Computed values

PBEsol+DMFT run on MnCdNa2Cl6 (R3) finished: maximum PM-phase persistent d-shell moment = 4.869 μ_B, largest instantaneous d-shell moment m_inst = 4.882 μ_B
LDA run on NbS2H (R3m), two-dimensional (2D) nanosheet, 1-layer slab (remark: doubtful: it includes the strain energy of another functional's geometry) finished: formation energy from the elements = -1.06 eV/atom
HSE06 run on cubic Laves phase Cr2Ta, scandium substituting for tantalum (Sc_Ta), 1 of 8 replaced finished: ΔE_sub = 0.55 eV
PBEsol run on Co2NiAl3 (P3m1), neutral Co-on-Ni antisite, 54-atom cell, from the pure elements finished: E_form = 0.29 eV
r²SCAN+SOC run on La6CoTe2 (P31m), Ba substituting for La (13-fold site), 1 in 18 finished: D(E) averaged from about 0.4 eV below to about 0.4 eV above EF = 1.025 states/eV per atom
r²SCAN+rVV10 run on Co3Pt2Al (P4/mmm), (101) surface, 10.4 Å film (remark: doubtful: it includes the strain energy of another functional's geometry) finished: γ_surf = 2.41 J/m^2
HSE06 run on Zn3Cd2MgTe6 (Pm) finished: calculated widest band gap in the vicinity of the Fermi level = 1.871 eV, calculated electronic gap between occupied and empty levels = 1.871 eV
HSE06 run on Ta (P6_3/mmc), substitutional zirconium (Zr_Ta) (16-fold site), 1 of 36 replaced finished: ΔE_sub = 0.27 eV